amorphous In-Zn oxide (In:Zn = 5:1), In atom (neighbours O at 2.11, 2.21, 2.22, 2.23 and 2.30 Å; H at 1.87 Å; nearest metal Zn at 3.08 Å; 1.87 Å from the defect) at interstitial H (charge -1; as H on metal; nearest metals In at 1.9 Å, In at 1.9 Å, Zn at 2.8 Å, Zn at 2.9 Å and In at 3.1 Å) / DFT-r2SCAN (remark: not checked against measurements; a learned potential made the glass; usually not the lowest form at this charge; includes a lasting rearrangement of the glass; without the cell's charged background, about 0.2 eV higher per unit of positive charge; with the core hole its sign may differ) / initial-state In 1s binding energy relative to the average for indium in the defect-free film 0.23 eV / In 1s BE shift (initial state only, same atom, defective minus pristine) 0.39 eV
gas-phase reaction InH2(NHMe) → InH3 + HN=CH2 / transition-state theory on ωB97M(2)//PBE0-D3(BJ) (remark: not checked against measurements) / base-10 logarithm of the high-pressure limiting rate constant (in s⁻¹) at 200 °C -3.5 / base-10 logarithm of the high-pressure limiting rate constant (in s⁻¹) at 300 °C -0.7 / base-10 logarithm of the high-pressure limiting rate constant (in s⁻¹) at 400 °C 1.4
amorphous Hf2Si2O5N2, reaction Si-O + H2O → Si-OH + H-O of one molecule with one Si-O bond, at one 1.7 Å bond picked as typical, with the attacked Si bonded to 3 O and 1 N, and the leaving O to 2 Si and 1 Hf at angles of 121° and 127° to the bond / transition-state theory on r2SCAN+rVV10 (remark: not checked against measurements; a learned potential made the glass; other bonds change too; may be several orders of magnitude too high; the search is unsure in glasses with a metal; no tunnelling or back reaction) / log10 of the reaction rate per bond in s⁻¹ at 25 °C, in equilibrium with the gas at 1 bar -30.6
gas-phase dissociation V(OiPr)2⁺ → V(OiPr)⁺ + OiPr / ωB97M-V//ωB97X-D3(BJ) (remark: not checked against measurements) / dissociation energy (T = 0 K) 4.21 eV
[010](101) symmetrical tilt boundary in rutile-type SnO2 / DFT-r2SCAN / r_min(O–O) 2.61 Å / minimum O-Sn distance 2.03 Å / r_min(Sn–Sn) 3.20 Å
CH4 on Ge(100)-(2×1) with each dimer atom capped by a single H, associative (non-dissociative) adsorption at 0.78 nm⁻² / rev-vdW-DF2//r2SCAN+rVV10 (remark: not checked against measurements) / energy of adsorption, negative when adsorption is favorable -0.12 eV
monoclinic ZrO2 [P21/c], vacancy of O next to a vacancy of O, charge +1, spin 1/2, on the O site with 4 Zr at a mean 2.21 Å and the O site with 3 Zr at a mean 2.09 Å, about C1 symmetry, nucleus: Zr with 7 O at 2.05 to 2.28 Å, 6.3 Å from the atom with the most spin / r2SCAN on HSE06 geometries (remark: hardly checked against measurements for such a metal; the orbital term is left out, and may be large; the isotropic part lacks core polarization; in a test radical the isotropic part was over 25% off the all-electron value) / ⁹¹Zr dipolar hyperfine term T (A∥ = a_iso + 2T) -0.53 MHz
BH adsorbed on Ru(10-15), slab area 1.35 × 10⁻¹⁴ cm² per cell / RPBE//rev-vdW-DF2 (remark: the surface itself rearranges) / average formation energy per adsorbate at a coverage of 20.7 nm⁻², relative to gas-phase BH3 and H2 -1.36 eV / average formation energy per adsorbate at a coverage of 21.4 nm⁻², relative to gas-phase BH3 and H2 -1.33 eV / average formation energy per adsorbate at a coverage of 23.6 nm⁻², relative to gas-phase BH3 and H2 -1.17 eV